Computed values

silver vanadium oxide (Ag3VO4) (P1, No. 1) was studied in HSE, where its computed energy band gap equals 2.76 eV.

Within r²SCAN, Ba8PdTe5O24 (C2/m, No. 12) (remark: the magnetic order is undecided) is found to have a magnetic moment per atom of 0.03 μB per atom.